When InCuO (Cmme) (under 7.5 GPa) is calculated with PBEsol, the near-Fermi-level density of states (DOS, window half-width ≈ 0.2 eV) is 0.146 states/eV per atom.
We ran r2SCAN on Ta3PdPt2 (P4/mmm) and found that its near-Fermi-level density of states (DOS, window half-width ≈ 0.2 eV) is 0.596 states/eV per atom.
When YSc2Pd3 (P4/mmm) is calculated with AM05, the near-Fermi-level density of states (DOS, window half-width ≈ 0.2 eV) is 0.688 states/eV per atom.
We ran PBEsol on HfTaCN (P3m1) (in the HfMoCN lattice) and found that its near-Fermi-level density of states (DOS, window half-width ≈ 0.2 eV) is 0.432 states/eV per atom.
We ran vdW-DF2 on MnFe4Co4Ni (P4mm) (+3% uniaxial deformation along [110]) and found that its near-Fermi-level density of states (DOS, window half-width ≈ 0.2 eV) is 1.186 states/eV per atom, its near-EF spin polarization is -14.74 % and its maximum local spin moment is 2.493 Bohr magnetons.
We ran optPBE-vdW on Ta4B3P (R-3m) and found that its near-Fermi-level density of states (DOS, window half-width ≈ 0.2 eV) is 0.238 states/eV per atom.
When Ba2WTiO6 (Fm-3m) (in the Sr2WTiO6 lattice) is calculated with HSE06, the near-Fermi-level density of states (DOS, window half-width ≈ 0.2 eV) is 0.234 states/eV per atom.
We ran HSE06 on Mg2TaPt4Si3 (P-4m2) (remark: doubtful) and found that its near-Fermi-level density of states (DOS, window half-width ≈ 0.2 eV) is 0.255 states/eV per atom.